First-principles data

| formula | space group | case | method | remark | result |
|---|---|---|---|---|---|
| Cd2HgSTe2 | I-4m2 | neutral antisite Te on the Cd sublattice (Te(Cd)), 30-atom cell, from the pure elements | TM | doubtful: it includes the strain energy of another functional's geometry | formation energy 2.16 eV |
| HMnCl3 | P-1 | sheet, 1 layer | LDA | not the ground state; doubtful: it includes the strain energy of another functional's geometry | formation energy -0.92 eV per atom |
| ordered Hf1.5Zr0.5Rh | P4mm | Ta substitutional on Hf (Ta(Hf)) (next to 5 Hf, 4 Rh and 4 Zr), 1 in 12 | HSE | - | density of states within about 0.4 eV of the Fermi level 0.524 states/eV per atom |
| AsSc3Se2 | C2/m | - | HSE | - | bulk modulus 88 GPa |
| CoHfMnNb (1 1 0) surface | F-43m | 4.3 Å film | HSE | doubtful: it includes the strain energy of another functional's geometry | surface energy 1.84 J/m² |
| Ba2Ta2O7 | Cmcm | neutral Ba vacancy (12-fold site), 44-atom cell, from the pure elements | r2SCAN+rVV10 | - | formation energy 10.36 eV |
| CdPb4S2Se3 | Cm | - | GAM | doubtful | electron effective mass 0.17 electron masses |
| C6TiZr5 (1 0 0) surface | C2/m | 6.9 Å film | vdW-DF-C09 | - | work function 3.57 eV |
| Cd3S2O | Cc | - | LDA | doubtful: it includes the strain energy of another functional's geometry | formation energy -0.81 eV per atom |
| MgTe2 (0 1 0) surface | Pnnm | 7.0 Å film | HSE | - | electron affinity 3.78 eV |
| BiTiZn | - | (001) film, about 14 Å thick ({001} on the underlying tetragonal axes), with Sb for the outermost Bi | GGA-PBEsol | - | work function 4.43 eV |
| Ge2HfN8Si3 | R-3m | neutral N self-interstitial (N(i)), 28-atom cell | r²SCAN | - | net spin moment of the cell 1 μB; largest spin moment on one atom 0.408 μB |
| CuMgNiY (1 1 0) surface | F-43m | 9.2 Å film | r2SCAN+rVV10 | - | work function 3.15 eV |
| CdPSSe2 | C2/m | - | r2SCAN+D3(BJ)-ATM | doubtful | hole mass (harmonic mean over directions) 0.702 m_e |
| ScTeSe | Cmcm | - | PET-OMAD-S (machine-learned potential) | - | bulk modulus 47 GPa |
| SrSn2Se3 | P-3m1 | - | GW (G0W0 from r2SCAN) | - | calculated band gap 0.67 eV |